* CdZnS2 (Pmn21), (110) surface, 10.2 Å film: r²SCAN+rVV10+SOC (remark: doubtful: it includes the strain energy of another functional's geometry) γ_surf 0.53 J/m^2
* TiWCr2N2 (P4mm), (110) surface, 4.1 Å film: DFT (PBEsol) γ_surf 2.16 J/m^2
* (110)-oriented TaWSi4 surface (P4/mmm), 11.4 Å thick film: DFT-LDA (remark: doubtful: it includes the strain energy of another functional's geometry) γ_surf 2.61 J/m^2
* WTi2VC4 (R3m), (11-20) surface, 7.5 Å film: HSE12s (remark: doubtful: it includes the strain energy of another functional's geometry) γ_surf 3.38 J/m^2
* (010)-oriented Sc2Te3 surface (C2/c), 18.3 Å thick film: r2SCAN meta-GGA γ_surf 0.34 J/m^2
* (010)-oriented SrLaO4 surface (Cm), 6.1 Å thick film: HSE06 hybrid DFT (remark: doubtful: it includes the strain energy of another functional's geometry) γ_surf 0.69 J/m^2
* (001)-oriented NaCuZrTe3 surface (Pnma), 16.3 Å thick film: HSE06 hybrid DFT γ_surf 0.25 J/m^2
* MnCoNi2 (I4/mmm), (100) surface, 6.9 Å film: r2SCAN meta-GGA (remark: doubtful: it includes the strain energy of another functional's geometry) γ_surf 2.10 J/m^2
* Sc3Co2Si4 (C2/m), (010) surface, 7.8 Å film: DFT-LDA (remark: doubtful: it includes the strain energy of another functional's geometry) γ_surf 2.31 J/m^2
* Pd8AuIn2 (C2/m), (001) surface, 18.1 Å film: r²SCAN-L (remark: doubtful: it includes the strain energy of another functional's geometry) γ_surf 1.34 J/m^2
* (110)-oriented Y3Ru2Zn surface (P4/mmm), 9.6 Å thick film: PET-MAD-S 1.6 (machine-learned potential) γ_surf 1.49 J/m^2
* Rb2PdI6 (I4/m), (101) surface, 19.0 Å film: HSE06 hybrid DFT γ_surf 0.05 J/m^2
* (100)-oriented BaRuP surface (P4/nmm), 6.0 Å thick film: r²SCAN+rVV10 (remark: doubtful: it includes the strain energy of another functional's geometry) γ_surf 1.17 J/m^2
* (110)-oriented Cs2AgGaCl6 surface (Fm-3m), 14.3 Å thick film: r²SCAN+SOC (remark: doubtful: it includes the strain energy of another functional's geometry) γ_surf 0.22 J/m^2
* (100)-oriented stannite-type Cu2HgGeS4 surface, 13.6 Å thick film: HSE06 hybrid DFT (remark: doubtful: it includes the strain energy of another functional's geometry) γ_surf 0.88 J/m^2
* Hg3STe2 (Imm2), (010) surface, 20.1 Å film: r2SCAN meta-GGA γ_surf 0.14 J/m^2